Computed values

formula  case  method  remark  thermochemical threshold at 0 K [eV]
gas-phase dissociative ionization e⁻ + NsBu2 → CH3CH2CH(CH3)NC(CH3)CH2CH3⁺ + H + 2 e⁻  parent molecule: di-sec-butylaminyl radical  PBE0-D3(BJ)//ωB97X-D3(BJ)  not checked against measurements  9.04
gas-phase dissociative electron attachment e⁻ + BH(OEt) → BH + OEt⁻  -  ωB97M-V//ωB97X-D3(BJ)  not checked against measurements  3.44
the gas-phase dissociative electron attachment e⁻ + CF3CH=CF2 → CF3CHCF⁻ + F  parent molecule: 1,1,3,3,3-pentafluoropropene  B2GP-PLYP-D3(BJ)//ωB97X-D3(BJ)  not checked against measurements  3.09
electron-impact dissociative attachment of GeH2Cl2 gas forming GeH2Cl and Cl⁻  -  ωB97M-V//ωB97X-D3(BJ)  not checked against measurements  0.48
gas-phase ion-pair formation e⁻ + MoCl3(NMe2) → MoCl2(NMe2)⁺ + Cl⁻ + e⁻  -  ωB97M-V//ωB97X-D3(BJ)  not checked against measurements  7.52
process NbS(g) + e⁻ → Nb(g) + S⁺(g) + 2e⁻  -  B2GP-PLYP-D3(BJ)//ωB97X-D3(BJ)  not checked against measurements  15.83
gas-phase dissociative ionization e⁻ + SeH(OMe) → Se(OMe)⁺ + H + 2 e⁻  -  ωB97M-V//ωB97X-D3(BJ)  not checked against measurements  11.66
gas-phase electron–AsHCl2 collision process yielding the AsCl2⁺ fragment ion, a neutral H atom and 2 free electrons  -  CCSD(T)//ωB97X-D3(BJ)  not checked against measurements  11.39
gas-phase dissociative electron attachment e⁻ + Hhfac → hfac + H⁻  parent molecule: hexafluoroacetylacetone (enol), hfac: the neutral radical of the hexafluoroacetylacetonato ligand  r²SCAN-D4//ωB97X-D3(BJ)  not checked against measurements  3.43
the gas-phase dissociative ionization e⁻ + Se(SiH3)Cl → Se(SiH3) + Cl⁺ + 2 e⁻  -  r²SCAN-D4//ωB97X-D3(BJ)  not checked against measurements  15.57
gas-phase electron-impact dissociative ionization Hf(SiH3)Cl3 + e⁻ → Cl⁺ + Hf(SiH3)Cl2 + 2e⁻  -  B2GP-PLYP-D3(BJ)//ωB97X-D3(BJ)  not checked against measurements  18.35
gas-phase dissociative ionization e⁻ + c-C2H4O → C2H3O (SMILES [CH]1CO1) + H⁺ + 2 e⁻  parent molecule: ethylene oxide  B2GP-PLYP-D3(BJ)//ωB97X-D3(BJ)  this method's mean absolute error is over its lab check's limit  17.91
the gas-phase ion-pair formation e⁻ + SiH2(PH3) → SiH2⁻ + PH3⁺ + e⁻  -  CCSD(T)//ωB97X-D3(BJ)  not checked against measurements  9.68
gas-phase ion-pair formation e⁻ + ZnH(OMe) → ZnH⁻ + OCH3⁺ (rearranged) + e⁻  -  PBE0-D3(BJ)//ωB97X-D3(BJ)  not checked against measurements  10.07
gas-phase ion-pair formation e⁻ + SnCl4(PMe3) → SnCl4⁻ + PMe3⁺ + e⁻  -  r²SCAN-D4//ωB97X-D3(BJ)  not checked against measurements  5.91
the gas-phase dissociative electron attachment e⁻ + GaCl2(NSi2H6) → GaCl(NSi2H6)⁻ + Cl  -  ωB97M-V//ωB97X-D3(BJ)  not checked against measurements  1.29
the gas-phase dissociative electron attachment e⁻ + SiF3(OH) → SiF3⁻ + OH  -  r²SCAN-D4//ωB97X-D3(BJ)  not checked against measurements  3.54
gas-phase electron-impact dissociative ionization HfBr4 + e⁻ → Br⁺ + HfBr3 + 2e⁻  -  PBE0-D3(BJ)//ωB97X-D3(BJ)  not checked against measurements  16.26
the gas-phase ion-pair formation e⁻ + HfCp(OH)2 → HfCp(OH)⁺ + OH⁻ + e⁻  -  PBE0-D3(BJ)//ωB97X-D3(BJ)  not checked against measurements  9.81
the gas-phase dissociative ionization e⁻ + InMe3(py) → InMe3⁺ + pyridine + 2 e⁻  py: pyridine  PBE0-D3(BJ)//ωB97X-D3(BJ)  not checked against measurements  8.60
dissociative electron capture by gaseous Rh(CO)2(NO) to form the Rh(CO)2⁻ anion and neutral NO  -  CCSD(T)//ωB97X-D3(BJ)  not checked against measurements; some of this molecule's thresholds have a large triples correction  -0.13
the gas-phase ion-pair formation e⁻ + ZnMe(nPr) → Zn(nPr)⁺ + CH3⁻ + e⁻  -  ωB97M-V//ωB97X-D3(BJ)  not checked against measurements  9.90
gas-phase electron–WO2I collision process yielding the WOI⁺ fragment ion, a neutral O atom and 2 free electrons  -  PBE0-D3(BJ)//ωB97X-D3(BJ)  not checked against measurements  15.10
gas-phase dissociative electron attachment e⁻ + GeH3(iPr) → GeH3⁻ + iPr  -  ωB97M-V//ωB97X-D3(BJ)  not checked against measurements  1.36